First-principles data

[rev-vdW-DF2] the reaction RuOF4* → RuOF3* + F* on Ru(0001) (remark: this method puts whole depositions too far uphill): surface reaction energy ΔE, each adsorbate in its own cell = -0.41 eV
[rev-vdW-DF2] reaction Ta(NH3)* → Ta* + NH3* on N-terminated ε-TaN(10-11) (remark: this method puts whole depositions too far uphill): surface reaction energy ΔE, each adsorbate in its own cell = -0.02 eV
[rev-vdW-DF2] the reaction SiH3OH* → SiH3* + OH* on Si-terminated Mo3Si(110) (remark: not checked against measurements): surface reaction energy ΔE, each adsorbate in its own cell = 0.24 eV
[rev-vdW-DF2] dissociation of SiI3OC(CH3)(CHC(CH3)(O))* into SiI2OC(CH3)(CHC(CH3)(O))* and I* on Si-terminated PtSi(011) (lattice parameters b < a < c) (remark: not checked against measurements; a lower, chelated state may have been missed): surface reaction energy ΔE, each adsorbate in its own cell = -1.53 eV
[r²SCAN+rVV10] amorphous Al2O3 with 7.2 F per nm², ligand transfer F* + Si(CH3)4 → CH3* + SiF(CH3)3, which hands CH3 to a top Al atom (originally bonded to 2 O and 2 F), 1.11 nm² cell (remark: not checked against measurements; one patch of a glass that a learned potential made; the product has a lower form; the surface is metastable, as it has a lower form): energy change of reaction, separated reactants to products after desorption = 0.61 eV, desorption energy (E_des) of the gas-phase product = 0.69 eV
[r²SCAN+rVV10] clean Cu(111) surface, reaction [C5HF6O2]* + Ru(tmm)(CO)3 → [C5HF6O2]Ru(tmm)(CO)2* + CO (Ru(tmm)(CO)3 = tricarbonyl(trimethylenemethane)ruthenium) at a full inhibitor layer of hexafluoroacetylacetone (enol) (bound by Hhfac → C5HO2F6* + ½ H2; 2.7 per nm²), simulation cell cross-section 1.48 nm² (remark: not checked against measurements): reaction energy with the products still adsorbed, referenced to the separated reactants = 1.59 eV
[rev-vdW-DF2//r²SCAN+rVV10] bare TiN(100), reaction SiH3(NSi2H6) → SiH2(NSi2H6)* + H*, 1.16 nm² cell (remark: not checked against measurements): reaction energy with the products still adsorbed, referenced to the separated reactants = -0.83 eV
[optB88-vdW//rev-vdW-DF2] cleavage of AlH(CH3)2* into AlH(CH3)* and CH3* on the aluminum-terminated (001) face of theta-CuAl2 already bearing 6.8 adsorbed CH3 per square nanometer, cell cross-section 1.46 nm^2 (remark: this method puts whole depositions too far uphill; the surface itself rearranges; the layer rearranges into a higher form than its reference, and a lower one may exist): surface reaction energy ΔE, each adsorbate in its own cell = 0.22 eV